compound & space group & method & heat of formation [eV atom⁻¹] \\
\hline
MgZrIrNi & F$\bar{4}$3m & RPA@r2SCAN & -0.56 \\